Calculated properties

Crystal; Symmetry; Case; Functional; Remark; Result
one Pb atom on free-standing pristine monolayer GaS; -; -; HSE06+rVV10 on r2SCAN+rVV10 geometries; "not checked against measurements; assumes that the spin changes freely"; barrier to pass through the sheet from where it lands 2.71 eV
amorphous InGaZnO4 of low density (4.75 g/cm³); -; "Zn atom (bonded to 3 O; to 4 O without the defect; 3.00 Å from the defect) at an O vacancy (charge +2; the missing O was bonded to 2 Ga and 1 Zn; nearest metals Ga at 2.5 Å, Ga at 2.9 Å, Zn at 3.0 Å, Ga at 3.6 Å and In at 3.8 Å)"; r2SCAN; "not checked against measurements; a learned potential made the glass; without the cell's charged background, about 0.2 eV higher per unit of positive charge; with the core hole its sign may differ"; "initial-state Zn 1s binding-energy shift (relative to its element's mean in the defect-free film) 0.20 eV; initial-state Zn 1s binding-energy shift (relative to the same atom without the defect) 0.93 eV"
the reaction Ir(MeCp)(chd)* → Ir(cyclo[CH2CHCHCHCHCH])(MeCp)* + H* on Ir(111) precovered with 5.6 NH per nm²; -; 1.61 nm² cell, chd: 1,3-cyclohexadiene; optB88-vdW//rev-vdW-DF2; "the same calculation in rev-vdW-DF2 missed its lab check on clean surfaces' barriers; the layer has a lower arrangement that the search missed; the search may have missed a lower arrangement of the layer"; "activation barrier from the adsorbed reactant 1.37 eV; energy of the transition state relative to the gas-phase reactant 0.17 eV"
cobalt disilicide (CoSi2); Fm-3m; Co-site Al (AlCo); PBEsol + defect scattering theory; not checked against measurements; residual resistivity in the dilute limit 4.80 μΩ cm per at.%
amorphous In-Ga-Zn-O (In:Ga:Zn = 10:1:1); -; "H atom (neighbours In at 1.87 Å (which has 4 O), In at 1.95 Å (4 O); nearest O at 2.76 and 2.82 Å) at an O vacancy holding one H (charge 0; as H on metal; the missing O was bonded to 4 In; nearest metals In at 1.9 Å, In at 2.3 Å, Zn at 2.6 Å, In at 2.8 Å and In at 2.9 Å)"; LAK on r2SCAN geometries; "not checked against measurements; a learned potential made the glass; it may ionize in a larger cell; this form is never the stable one in HSE06"; "isotropic ¹H hyperfine coupling 27.3 MHz; principal ¹H hyperfine value (smallest in size) 25.2 MHz; principal ¹H hyperfine value (middle in size) 25.7 MHz; principal ¹H hyperfine value (largest in size) 30.8 MHz"
monoclinic zirconium dioxide; P2_1/c; O-site C (CO), charge +2, spin 1, on the O site with 3 Zr at a mean 2.09 Å, about C1 symmetry, nucleus: O with 4 Zr at 2.15 to 2.28 Å, 2.67 Å from the atom with the most spin; HSE06; "this charge is never the stable one; the ground state is unsure"; net p spin on the atom (in its PAW sphere) 0.024 electrons
(10-14) MgCl2 surface; -; ligand transfer Cl* + H(Me2amd) → Me2amd* + HCl (Me2amd = N,N'-dimethylacetamidinate), which hands Me2amd to a top Mg atom (originally bonded to 5 Cl), surface unit cell of 1.56 nm²; RPBE//r2SCAN+rVV10; "not checked against measurements; the product has a lower form"; "reaction energy (from the separated reactants to the separated products) 1.34 eV; desorption energy of the gaseous product -0.04 eV"
gas-phase reaction Co(CH2CHCH2)(CO)3 + CH3OH → Co(CH3O)(CO)3 + CH3CHCH2; -; -; ωB97M-V//ωB97X-D3(BJ); this method missed its lab check on transition metals' reaction enthalpies; "reaction enthalpy at 298 K 24.8 kJ/mol; Gibbs energy of reaction at 100 °C and 1 bar -1.9 kJ/mol; Gibbs energy of reaction at 200 °C and 1 bar -8.3 kJ/mol; Gibbs energy of reaction at 300 °C and 1 bar -14.5 kJ/mol; Gibbs energy of reaction at 400 °C and 1 bar -20.7 kJ/mol"